Computed values

Formula	Symmetry	System	Method	Remark	Result	experiment
β′-MoO3	P21/c	-	HSE06 with spin-orbit coupling where it matters, over all directions	-	electron band mass 0.69 m0	-
trigonal SrCa2O3	P-3m1	-	Boltzmann equation in the hybrid HSE06	-	coherence (tunnelling) conductivity normalised to total κL at 300 K (HSE06 + BTE) 3.03 %; HSE06 Boltzmann-transport lattice thermal conductivity anisotropy (highest/lowest direction) at 300 K 1.18; lattice contribution to the thermal conductivity at 300 K, minimized over direction (Boltzmann equation, HSE06 hybrid functional) 7.80 W m-1 K-1; HSE06 mean relative line width of the phonon modes at 300 K from the Peierls-Boltzmann equation 2.19 %; orientationally averaged κph at T = 300 K from the BTE with HSE06 force constants 8.71 W m-1 K-1; average lattice thermal conductivity at 300 K for a grain size of 20 nm (HSE06) 4.02 W m-1 K-1	-
Sc2SiS	R-3m	temperature: 300, grain: 20	DFT (r2SCAN)	without scattering by electrons; metallic, and in good metals electrons carry most of the heat; the lattice part leaves out scattering by electrons, so may be too high	largest principal value of the r2SCAN BTE lattice thermal conductivity tensor at 300 K 16.18 W m-1 K-1; κL (avg., isotopically pure, 300 K, r2SCAN-BTE) 15.97 W m-1 K-1; lattice thermal conductivity κa at 300 K from r2SCAN BTE calculations 15.62 W m-1 K-1; lattice contribution to the thermal conductivity along b at 300 K (Boltzmann transport, r2SCAN meta-GGA) 15.62 W m-1 K-1; κL,c(300 K) from DFT (r2SCAN) + phonon BTE 16.18 W m-1 K-1	-
monoclinic Cu2ZnSiTeSe3	Cm	-	perturbation theory (r2SCAN)	-	high-frequency dielectric constant ε∞ used in the AMSET calculation 9.1	-
cation-ordered orthorhombic zinc titanium nitride	-	(110)-oriented surface	DFT (r2SCAN)	-	surface energy per unit area 1.67 J/m²	-
tetragonal ScTiN2	P4/mmm	-	DFT (r2SCAN)	-	ρ 4.85 g cm⁻³; energy above the convex hull of competing phases 37 meV/atom; E_coh 6.60 eV/atom; total DOS at the Fermi energy 0.28 per eV per atom	-
orthorhombic RaTa8O14	Pbam	-	DFT (r2SCAN)	-	net spin moment 0.00 Bohr magnetons per atom	-
mcbirneyite (copper(II) orthovanadate)	-	-	r2SCAN+U with independent particles and r2SCAN+U's gap	-	polarization anisotropy of the absorption onset 0.41 eV; ε∞ (IPA) 5.49; α at λ = 589 nm 2.62 per μm	-
tetragonal AgIn3P2Te2	P-4m2	temperature: 300	Boltzmann equation in PBEsol	-	mean relative phonon linewidth at 300 K (BTE, PBEsol) 3.36 %; fraction of lattice thermal conductivity due to wave-like tunneling at 300 K from the Boltzmann transport equation with PBEsol 2.58 %	-
delta′-NbN	P63/mmc	(10-10) surface	DFT (r2SCAN)	-	E_vac − EF 3.66 eV	NbN (phase not stated): work function = 3.92 eV
orthorhombic NaMoN2	Pbca	-	DFT (r2SCAN)	the magnetic order is undecided	maximum atomic magnetic moment μ_max 0.30 μ_B; spontaneous magnetization 0.00 T; magnitude of the spin polarization at the Fermi level 0.00 %; energy of the lowest non-ferromagnetic order relative to the ferromagnetic state -2 meV per magnetic atom	-
rhombohedral BiCuP2Te6	R-3	-	HSE06 with spin-orbit coupling	-	offset of the lowest direct bandgap above the fundamental bandgap (HSE06 hybrid functional with spin–orbit interaction) 0.07 eV; HSE06 energy gap without minus with spin-orbit interaction 0.24 eV	-
monoclinic KScSi2O6	C2/c	-	DFT (r2SCAN)	-	heat of formation -3.15 eV/atom	-
orthorhombic Sc6MgNi2	Immm	-	DFT (r2SCAN)	-	ρ 3.67 g cm⁻³; energy above the convex hull of competing phases 26 meV/atom; E_coh 4.12 eV/atom; total DOS at the Fermi energy 1.23 per eV per atom	-
triclinic Ta2Sb4O11	P-1	-	G0W0 with spin-orbit coupling	-	calculated band-gap energy 4.35 eV	-
rhombohedral ordered Bi2Te1.5S1.5	R3m	-	r2SCAN+rVV10	-	volume 30.3 Å³/atom	-
orthorhombic ruthenium diboride	-	(110)-oriented surface	DFT (r2SCAN)	-	E_vac − EF 5.31 eV	-
tetragonal Mg7Ga	P4/mmm	-	r2SCAN+rVV10	-	net spin moment 0.00 Bohr magnetons per atom	-
tetragonal La4Zn2O	I4/mmm	-	r2SCAN+rVV10	-	heat of formation -1.04 eV/atom	-
monoclinic CdGa4Sb4Se	Cm	(11-4)-oriented surface	DFT (r2SCAN)	-	surface energy per unit area 0.50 J/m²	-
Nb2BC	Cmcm	-	phonons alone in PBEsol, at 300 K	-	electron MFP at 300 K 6.2 nm	-
CaTi2O5	Pbam	-	TASK	-	calculated offset of the lowest direct gap above the band gap from the TASK meta-GGA 0.02 eV	-
Mg2PtSi	P63/mmc	(0001) surface	BEEF-vdW, on RPBE's structures	-	BEEF-vdW-computed energy of adsorption for OH -1.89 eV	-
Fe3GaGe2	P6/mmm	-	DFT (r2SCAN)	-	bulk modulus B 127 GPa	-